MgZr2Au3, (101)-oriented film, thickness ≈ 12 Å, indexed as {301} in the underlying tetragonal cell, Ag substituted for the outermost Au; HISS; computed band gap: 0.0 eV
Y2Pd6Sb3 [P-62m, No. 189]; PBEsol; softest optical mode frequency at q = 0 (negative if unstable): 61.15 1/cm
TaMn2B4 [Immm, No. 71]; HSE06; N(E) within ~0.4 eV of EF: 0.196 states/eV per atom; DOS spin polarization near EF: 7.06 %; largest atomic spin magnetic moment: 2.804 μ_B
Sr5CaO6 [C2/m, No. 12], (010) surface, slab thickness = 10.8 Å; HSE06; computed min. direct gap: 2.875 eV
BeCd2Te3 [Cmc21]; HSE06; CBM effective mass: 0.14 m0
Au6Ag5Cu [Immm], (001) surface, 12.1 Å film; HSE06 (remark: doubtful: it includes the strain energy of another functional's geometry); surface energy: 0.9 J m-2
Y2Rh3GaGe4 [P-4m2, No. 115], neutral vacant Rh site (4-fold site), 30-atom supercell; PBEsol; N(E) within ~0.4 eV of EF: 0.457 states/eV per atom
Sc2BiTe [C2/m, No. 12]; HSE06; computed band gap: 0.0 eV
InAlBSb3 [Imm2, No. 44], neutral vacant Al site, 30-atom supercell; r2SCAN; average displacement of first-nearest-neighbor atoms away from the defect site: -0.341 Å; maximum displacement of a host atom from its unrelaxed position: 0.443 Å
Sc5Rh4Sn [P4/mmm, No. 123]; PET-OMAD-S (machine-learned potential); elastic modulus C44: 46.39 GPa; ν_VRH: 0.314; longitudinal acoustic velocity (polycrystalline average): 4.941 km s⁻¹; polycrystalline transverse sound velocity: 2.571 km s⁻¹; θD^el: 330.8 K
Ba3SrSn2O8 [Amm2]; SevenNet-0 (machine-learned potential); V/N: 17 Å3/atom
K2Po [Fm-3m, No. 225], (111) surface, slab thickness = 19.1 Å; HSE06; mean NN distance: 3.612 Å; vertical distance between the film's topmost and bottommost nuclei: 16.75 Å; minimum atomic pair distance r_min: 3.590 Å
Pt5Cu [C2/m, No. 12], (100) surface, slab thickness = 17.4 Å; HSE06; workfunction: 5.8 eV
ordered Mg0.25Zn0.75Te [P3m1, No. 156], (11-20) surface, slab thickness = 4.3 Å; GAM (remark: doubtful: it includes the strain energy of another functional's geometry); surface energy: 0.1 J m-2
KFeAs [P4/nmm, No. 129], (100) surface, slab thickness = 5.8 Å; PBEsol; N(E) within ~0.2 eV of EF: 0.570 states/eV per atom; DOS spin polarization near EF: -1.99 %; largest atomic spin magnetic moment: 2.178 μ_B
ordered In0.6Al0.4P0.2Sb0.8 [Cm, No. 8], (010) surface, slab thickness = 8.8 Å; PBEsol; ionization potential (IP): 4.8 eV